Calculated properties

* bimolecular gas-phase exchange RhCl3 + Si2H6 → RhHCl2 + SiH3SiH2Cl: ωB97M-V//ωB97X-D3(BJ) (remark: not checked against measurements; a ground state's spin is unsure) enthalpy change from reactants to products at 298 K -108.9 kJ/mol, ΔG$_{rxn}$ (100 °C, 1 bar) -120.9 kJ/mol, ΔG$_{rxn}$ (200 °C, 1 bar) -124.0 kJ/mol, ΔG$_{rxn}$ (300 °C, 1 bar) -127.2 kJ/mol, ΔG$_{rxn}$ (400 °C, 1 bar) -130.4 kJ/mol
* gas-phase reaction Ir(CH2CHCHCH2)Cp → Ir(CH2CHCHCH2) + Cp: RPBE//PBE0-D3(BJ) (remark: not checked against measurements) molar enthalpy of reaction at 298 K 430.3 kJ/mol
* gas-phase reaction GeH4 + HF → GeH3F + H2: CCSD(T)//PBE0-D3(BJ) reaction enthalpy change, ΔH$_{rxn}$ (298 K) -33.0 kJ/mol
* gas-phase reaction SnH3(NHMe) → SnH2 + MeNH2: ωB97M(2)//PBE0-D3(BJ) (remark: not checked against measurements) reaction enthalpy change, ΔH$_{rxn}$ (298 K) 70.2 kJ/mol
* gas-phase reaction cyclo[CH2CH2CH2CH2CH2CH2CHCH] → cyclo[CH2CH2CH2CHCHCH2CHCH] + H2: r2SCAN-D4//PBE0-D3(BJ) (remark: not checked against measurements) molar enthalpy of reaction at 298 K 109.4 kJ/mol
* gas-phase reaction AlH2(iPr-amd) → AlH2(CH3CH(CH3)NC(CH3)NCHCH3) + CH3, iPr-amd: N,N'-diisopropylacetamidinate: rev-vdW-DF2//PBE0-D3(BJ) (remark: not checked against measurements; a structure keeps a stray imaginary mode) molar enthalpy of reaction at 298 K 301.7 kJ/mol
* gas-phase reaction Ir(acac)(chd) + H2 → IrH(chd) + Hacac, acac: acetylacetonato, chd: 1,3-cyclohexadiene: PBE0-D3(BJ) (remark: not checked against measurements) reaction enthalpy change, ΔH$_{rxn}$ (298 K) 148.1 kJ/mol, entropy of reaction at 298 K and 1 bar 85 J/(mol K)
* gas-phase reaction InMe2(OiPr) → InMe2(OH) + propene: PBE0-D3(BJ) (remark: not checked against measurements) reaction enthalpy change, ΔH$_{rxn}$ (298 K) 66.9 kJ/mol, entropy of reaction at 298 K and 1 bar 174 J/(mol K)
* the gas-phase reaction TeHF → Te + HF: r2SCAN-D4//PBE0-D3(BJ) (remark: not checked against measurements; spin-orbit coupling is treated only roughly) reaction enthalpy change, ΔH$_{rxn}$ (298 K) 50.0 kJ/mol
* gas-phase reaction AlH2I → AlH + HI: ωB97M(2)//PBE0-D3(BJ) (remark: not checked against measurements) reaction enthalpy change, ΔH$_{rxn}$ (298 K) 260.9 kJ/mol
* gas-phase reaction AlH(N(CH3)2)2 → Al(N(CH3)2)2 + H: ωB97M-V//PBE0-D3(BJ) (remark: not checked against measurements) molar enthalpy of reaction at 298 K 375.5 kJ/mol
* gas-phase reaction HfCp(NMe2)3 + HF → HfF(NMe2)3 + CpH: ωB97M-V//PBE0-D3(BJ) (remark: not checked against measurements) reaction enthalpy change, ΔH$_{rxn}$ (298 K) -34.7 kJ/mol, ΔG$_{rxn}$ at 298 K and 1 bar -49 kJ/mol, ΔG$_{rxn}$ at 500 K and 1 bar -57 kJ/mol, ΔG$_{rxn}$ at 700 K and 1 bar -65 kJ/mol
* gas-phase silylation reaction WO$_2$Cl$_2$ + SiH$_4$ → WO$_2$(SiH$_3$)Cl + HCl: PBE0-D3(BJ)//ωB97X-D3(BJ) (remark: not checked against measurements) enthalpy change from reactants to products at 298 K 109.8 kJ/mol
* gas-phase reaction InMe2(OiPr) → InHMe2 + Me2CO: r2SCAN-D4//PBE0-D3(BJ) (remark: not checked against measurements) reaction enthalpy change, ΔH$_{rxn}$ (298 K) 95.7 kJ/mol
* gas-phase reaction NbCl4 → NbCl3 + Cl: CCSD(T)//PBE0-D3(BJ) (remark: not checked against measurements) molar enthalpy of reaction at 298 K 392.9 kJ/mol
* gas-phase abstraction WH2Cp2 + H → WHCp2 + H2: PW6B95-D3(BJ)//ωB97X-D3(BJ) (remark: the same calculation in ωB97M-V missed its lab check on transition metals' reaction enthalpies; strong spin-orbit coupling is left out) enthalpy change from reactants to products at 298 K -125.7 kJ/mol